With r2SCAN+U, we obtain for CaMn₂F₆ [No. 60] a net magnetic moment of 0.0 μB/atom.
Calculations on Sc₄MoN₄ [No. 139] with r²SCAN yield a net magnetic moment of 0.0 μB/atom.
With r²SCAN, we obtain for K2BaCu4F16 [P422] a net magnetic moment of 0.0 μB/atom.
Calculations on BaGa₂O₄ [No. 44] with r²SCAN yield a net magnetic moment of 0.0 μB/atom.
Calculations on Mn₄Ge [No. 87] with r²SCAN yield a net magnetic moment of 0.0 μB/atom.
Calculations on ScTiIr₂ [No. 225] with r²SCAN yield a net magnetic moment of 0.2 μB/atom.
With r2SCAN+rVV10, we obtain for Be₃Sb₂P₄ [No. 4] a net magnetic moment of 0.0 μB/atom.
With r²SCAN, we obtain for Ca₃SnO₄ [No. 14] a net magnetic moment of 0.0 μB/atom.